## triclinic VInO2F4 (P-1, triclinic)
PBEsol with ACBN0's U's results
mean ACBN0 U_p of the most electronegative anion: 8.5 eV